Crystal; Case; Functional; Remark; Result
clean W(110); "reaction WCl5 → WCl5* (between the inhibitors) at a full inhibitor layer of butanethiol (bound by BuSH → C4H9* + S* + ½ H2; 2.7 per nm²), 1.48 nm² cell, gas at 10 Pa"; transition-state theory on optB88-vdW//r2SCAN+rVV10; "not checked against measurements; from a constrained structure, not a true saddle; the adsorbed precursor is ionized, so this holds only at about one per cell; the inhibitors move aside, over an unknown barrier; the top may be a constrained point on the way into the layer; with estimated vibrations"; log10 of the rate constant of the reaction from the adsorbed state in s⁻¹ (400 °C) 9.3
gas-phase reaction GaCp3 + H2O → GaCp2(OH) + CpH; -; ωB97M-V//PBE0-D3(BJ); not checked against measurements; "reaction enthalpy at 298 K -12.5 kJ/mol; Gibbs energy of reaction at 298 K and 1 bar -21 kJ/mol; Gibbs energy of reaction at 500 K and 1 bar -28 kJ/mol; Gibbs energy of reaction at 700 K and 1 bar -35 kJ/mol"
gas-phase ion-pair formation e⁻ + SiH2(NCMe) → SiH(NCMe)⁺ + H⁻ + e⁻; NCMe: acetonitrile; B2GP-PLYP-D3(BJ)//ωB97X-D3(BJ); not checked against measurements; thermochemical threshold energy at 0 K 8.71 eV
InGaZnO4 (amorphous, quench rate = 270 K/ps); In atom (bonded to 5 O at 2.09 to 2.20 Å), defect-free, quenched sample 6; r2SCAN with semicore states; "such values missed their lab check, which had only other elements; a learned potential made the glass"; quadrupole coupling C_Q of ¹¹⁵In 191 MHz